We ran r2SCAN+rVV10 on rescaled rev-vdW-DF2 geometries on Mg in place of one Ir atom in the top plane of the stepped Ir(211) surface (remark: the same calculation in rev-vdW-DF2 missed its lab check on pure metals) and found that its substitution energy of Mg for Ir relative to bulk Mg and bulk Ir is -2.07 eV and its impurity segregation energy, E(this site) − E(same site type 4.6 Å deep) is -1.44 eV.

We ran RPBE on rescaled rev-vdW-DF2 geometries on Pd in place of one Mo atom 3.1 Å below the Si-terminated tetragonal MoSi2(112) surface (remark: the same calculation in rev-vdW-DF2 missed its lab check on pure metals) and found that its substitution energy of Pd for Mo relative to bulk Pd and bulk Mo is 1.19 eV and its impurity segregation energy, E(this site) − E(same site type 5.0 Å deep) is -0.50 eV.